Computed values

Formula & Method & Remark & Minimum energy thermochemically required for the reaction at 0 K [eV] \\
\hline
gas-phase dissociative ionization e⁻ + In(NMe2)3 → In(NMe2)2⁺ + NMe2 + 2 e⁻ & ωB97M-V//ωB97X-D3(BJ) & not checked against measurements; a ground state's spin is unsure & 8.74 \\